{"formula": "Ag2AlInTe4", "sg": "P2221", "case": "2 + 2 superlattice", "xc": "HSE06@PBE", "remark": "doubtful: differences from other cells or methods may come from unequal k-meshes, smearings or other settings", "computed band gap [eV]": 1.39}